Computed values

According to rMGGAC, L12 Ag3In (+3.6% shear strain between [110] and [001]) has a density of states within about 0.2 eV of the Fermi level of 0.286 states/eV per atom and a mean Fermi velocity of 12.59 10⁵ m/s.